First-principles data

When the electron-induced dipolar dissociation of gaseous SiCl3(SH) into Cl⁻ and SiCl2(SH)⁺ is calculated with ωB97M-V//ωB97X-D3(BJ) (remark: not checked against measurements), the thermochemical onset at 0 K is 8.40 eV.
When the gas-phase dissociative electron attachment e⁻ + GaMe3(OH2) → GaMe3⁻ + H2O is calculated with PBE0-D3(BJ)//ωB97X-D3(BJ) (remark: not checked against measurements), the thermochemical onset at 0 K is 0.48 eV.
When the gas-phase dissociative electron attachment e⁻ + SiCl(NH2) → Si(NH2)⁻ + Cl is calculated with B2GP-PLYP-D3(BJ)//ωB97X-D3(BJ) (remark: not checked against measurements; a ground state's spin is unsure), the thermochemical onset at 0 K is 4.50 eV.
We ran PBE0-D3(BJ)//ωB97X-D3(BJ) on the electron-induced dipolar dissociation of gaseous CFClBrI into Cl⁻ and CFBrI⁺ (remark: not checked against measurements) and found that its thermochemical onset at 0 K is 7.39 eV.